DFT results

[CCSD(T)//PBE0-D3(BJ)] gas-phase reaction SrCl2 → SrCl + Cl (remark: not checked against measurements): bond dissociation enthalpy at 298 K = 466.1 kJ/mol
[r2SCAN] BAs in F-43m, no. 216, in tension along [111], other stresses relaxed: minimum eigenvalue of the acoustic tensor at 12.5% tensile strain = 64.0 GPa
[rev-vdW-DF2] CH2C(CH)CH2* dissociation to CH2C(C)CH2* + H* over ε-TaN(10-11) with N termination (remark: not checked against measurements): energy of reaction with all species adsorbed separately = -0.27 eV
[r2SCAN+rVV10] Ca-doped antipolar orthorhombic Pbca HfO2 with 3.12% Ca on the cation sites and 1.56% charge-compensating O vacancies on the O sites, clamped to the polar phase's (001) plane at +1% biaxial strain, in its own lowest orientation, one quasi-random Hf31CaO63 cell: effective coordination number of Ca = 6.0, mean bond length around Ca = 2.308 Å, effective coordination number of Hf = 6.7, mean bond length around Hf = 2.134 Å, effective coordination number of O = 3.4, mean bond length around O = 2.135 Å
[LAK ΔSCF on r2SCAN geometries] amorphous In-Ga oxide (In:Ga = 1:1), Ga atom (neighbours O at 1.85, 1.89, 1.89 and 2.02 Å; H at 1.76 Å; nearest metal In at 2.91 Å; 1.76 Å from the defect) at interstitial H (charge -1; as H on metal; nearest metals Ga at 1.8 Å, In at 2.0 Å, In at 2.7 Å, In at 3.1 Å and In at 3.4 Å) (remark: not checked against measurements; a learned potential made the glass; usually not the lowest form at this charge; includes a lasting rearrangement of the glass; without the cell's charged background, about 0.2 eV higher per unit of positive charge): E_B(Ga 2p) − ⟨E_B(Ga 2p, defect-free film)⟩ = -0.41 eV
[PBEsol (partly with r2SCAN force constants) + T-matrix and Boltzmann transport] bixbyite In2O3, hafnium at the indium position, C2-symmetric In site, charge +1, no free-carrier scattering, 1e20 defects/cm³ (remark: the same calculation in r2SCAN missed its lab check on dopants that give free carriers): mean inverse phonon lifetime at 0.5 THz from the defect mass difference alone = 0.0054 ns⁻¹, mean inverse phonon lifetime at 1 THz from the defect mass difference alone = 0.095 ns⁻¹, mean inverse phonon lifetime at 1.5 THz from the defect mass difference alone = 0.59 ns⁻¹, mean inverse phonon lifetime at 2 THz from the defect mass difference alone = 2.8 ns⁻¹, mean inverse phonon lifetime at 3 THz from the defect mass difference alone = 19 ns⁻¹, mean inverse phonon lifetime at 4 THz from the defect mass difference alone = 21 ns⁻¹
[HSE06 on r2SCAN+rVV10 geometries] wurtzite GaN containing 12.5 at.% boron relative to total cations, stress-free, one quasi-random Ga42B6N48 cell (remark: this method missed its lab check): calculated bandgap energy (counting any defect levels) = 3.60 eV
[r2SCAN-D4//ωB97X-D3(BJ)] gas-phase dissociative ionization e⁻ + InCl2(NMe2) → InCl(NMe2)⁺ (as loosely held pieces) + Cl + 2 e⁻ (remark: not checked against measurements): thermochemical onset at 0 K = 9.18 eV
[optB88-vdW//rev-vdW-DF2] the reaction Al(N(CH3)2)2* + NiCl2* → Al(N(CH3)2)2Cl* + NiCl* on Al/Ni-terminated NiAl(110) (remark: the same calculation in rev-vdW-DF2 missed its lab check; a lower minimum lies just before the saddle; the top lies below the separated reactants or products): activation energy relative to the separately adsorbed reactants = -0.35 eV
[HSE06 (relaxed in HSE06)] V_O in amorphous Ga-Zn-O (Ga:Zn = 1:2 at. ratio), 156-atom sample no. 2 (remark: a learned potential made the glass; not checked against measurements; corrected for the glass's own relaxation): effective long-range hopping barrier with the deepest site as energy zero, charge +2 = 1.80 eV
[ωB97M-V//PBE0-D3(BJ)] gas-phase reaction AlMe2(OEt) → AlHMe2 + MeCHO (remark: not checked against measurements; the saddle lies below the separated products): Δ‡H at 298 K (one step) = 154.4 kJ/mol, ΔG‡ (298 K, 1 bar), one step = 159 kJ/mol, ΔG‡ (500 K, 1 bar), one step = 160 kJ/mol, ΔG‡ (700 K, 1 bar), one step = 161 kJ/mol
[LAK on r2SCAN geometries] InGaZnO4 in the amorphous state, Zn atom (bonded to 4 O; 3.49 Å from the defect) at interstitial H (charge -1; as H on metal; nearest metals Zn at 1.8 Å, Ga at 1.8 Å, In at 2.1 Å, In at 2.7 Å and Zn at 3.1 Å) (remark: such values missed their lab check; a learned potential made the glass; usually not the lowest form at this charge): ⁶⁷Zn NQCC (C_Q) = 21.6 MHz
[r2SCAN+rVV10] Si2N2O in the amorphous state, one N2 molecule, at one cell's bottleneck, in a ring of 8 Si, 6 N and 2 O atoms, centred 1.54 Å from the nearest atom of the undisturbed glass, closest contact N to O 2.27 Å (remark: a learned potential made the glass; for the intact gas, which may also react with the glass): site-to-site jump distance across the barrier = 4.5 Å, maximum net host-atom displacement Δr_max for the jump = 0.3 Å, diffusion barrier of that individual hop from its less stable site, with coarser settings = 1.75 eV, ΔE‡ for that one hop from the deeper to the shallower site (coarser settings) = 3.75 eV
[r2SCAN+rVV10//rev-vdW-DF2] CHC* → C2* + H* on Ru(0001) precovered with 11.8 F/nm², 1.02 nm² cell (remark: the same calculation in rev-vdW-DF2 missed its lab check on clean surfaces' barriers; the layer rearranges into a higher form than its reference, and a lower one may exist): forward activation barrier from the adsorbed reactant = 1.85 eV, reverse barrier referenced to the products adsorbed separately = 0.41 eV, transition-state energy relative to that on the clean surface, both referenced to the gas phase = 2.62 eV
[ωB97M-V//ωB97X-D3(BJ)] gas-phase dissociation Rh(MeCp)(cod)⁻ → Rh(MeCp)⁻ + cod, cod: 1,5-cyclooctadiene (remark: not checked against measurements; the ion is at best metastable): dissociation energy at 0 K = 2.65 eV
[rev-vdW-DF2] the reaction Ni(iPr-dad)2(g) + 2 SiH3CH3(g) → NiSi2(s) + iPr-dad(g) + 5/3 CH3CHCH2(g) + CH2CCH2(g) + 2 HCN(g) + 6 H2(g), iPr-dad: 1,4-diisopropyl-1,4-diazabutadiene (remark: this method missed its lab check, putting depositions too far uphill): reaction energy from total electronic energies = 6.46 eV, free energy change of the reaction at 200 °C, 1 bar of each gas = -0.63 eV, free energy change of the reaction at 300 °C, 1 bar of each gas = -1.88 eV, free energy change of the reaction at 400 °C, 1 bar of each gas = -3.14 eV